α-cristobalite SiO2(101) with 4.9 single silanols per nm², band of the free O-H stretch of hydrogen-bonded OH2 bonded to Mg (one mode per cell) at the reacting site before the step Mg-O-H* + Hf(NMe2)4 → Mg-O-Hf(NMe2)3* + HNMe2 (earlier: MgCp2 binds at O-H and loses Cp as CpH, then H2O replaces the grafted group's Cp with OH, releasing CpH), 1.6 nm² cell / r²SCAN+rVV10 (remark: such values missed their lab check in r2SCAN+rVV10; other bonds also changed, which the equation doesn't show) / harmonic wavenumber 3831 cm-1 / harmonic wavenumber with D in place of H 2791 cm-1
(2×1) reconstruction of clean Si(001), band of the antisymmetric Sn-H stretch of SnH2 bonded to Ge (one mode per cell) at the reacting site after the step SnH4(g) → SnH3* + H* (at neighbouring atoms of two dimers in one row (bare Si and bare Ge)), 2.4 nm² cell / PBEsol (remark: the product may have lower forms) / harmonic wavenumber 1846 cm-1
amorphous Si3N4 with 4.3 NH2/nm² and 4.3 NH/nm², band of the rock of CH3 bonded to Si (the 3rd highest in wavenumber of 4 such; one mode per cell) at the reacting site after the step N-H* + SiMe3(NMe2) → N-SiMe3* + HNMe2, 1.2 nm² cell / rev-vdW-DF2 (remark: such values missed their lab check in r2SCAN+rVV10; one small patch, and a learned potential made the glass; the product may have lower forms) / harmonic wavenumber 741 cm-1